DFT results

MnNaHO in Cc
functional: DFT (r2SCAN)
calculated density: 3.29 g cm⁻³
cohesion energy: 3.43 eV per atom

LuEuN2 in P4/mmm
functional: DFT (r2SCAN)
calculated density: 10.10 g cm⁻³
energy above the convex hull of competing phases: 72 meV/atom
cohesion energy: 5.53 eV per atom
N(EF): 0.82 per eV per atom

CsTlI4 in P6222
functional: DFT-PBE
calculated density: 3.09 g cm⁻³
energy above the convex hull of competing phases: 48 meV/atom
cohesion energy: 2.07 eV per atom

HfMg4Cu3O12 in Im-3
functional: DFT-PBEsol
calculated density: 5.54 g cm⁻³
N(EF): 0.49 per eV per atom

BiLaCa2O6 in Pc
functional: DFT-PBE
calculated density: 5.87 g cm⁻³
cohesion energy: 5.34 eV per atom

Pd2LiP in Fm-3m
functional: DFT (r2SCAN)
calculated density: 7.99 g cm⁻³
cohesion energy: 3.80 eV per atom
N(EF): 0.475 per eV per atom

PaOs in Pm-3m
functional: DFT (r2SCAN)
calculated density: 17.30 g cm⁻³
energy above the convex hull of competing phases: 338 meV/atom
cohesion energy: 7.40 eV per atom
N(EF): 1.48 per eV per atom

aluminum orthovanadate in C222_1
functional: r2SCAN+U
calculated density: 1.98 g cm⁻³
energy above the convex hull of competing phases: 40 meV/atom

rubidium tetrachloroferrate(III) in Cmcm
functional: r2SCAN+U
calculated density: 2.79 g cm⁻³

PdTi in Cmcm
functional: DFT (r2SCAN)
calculated density: 8.12 g cm⁻³
energy above the convex hull of competing phases: 30 meV/atom
cohesion energy: 4.92 eV per atom
N(EF): 0.95 per eV per atom

MoOsLiO6 in P1
functional: DFT (r2SCAN)
calculated density: 5.94 g cm⁻³
energy above the convex hull of competing phases: 172 meV/atom
cohesion energy: 5.21 eV per atom

MgLiSbO4 in Imma
functional: DFT (r2SCAN)
calculated density: 4.64 g cm⁻³
energy above the convex hull of competing phases: 60 meV/atom
cohesion energy: 4.58 eV per atom